DFT results

Task: estimate the DFT-r2SCAN result for In at a Σ = 13 (320)[001] symmetric tilt GB in face-centred cubic Cu (Cu-site substitution at the loosest site, GB area per solute 0.69 nm²) (remark: this method missed its lab check).
Answer: energy change on moving the solute from a substitutional site in bulk Cu to the segregation site -0.96 eV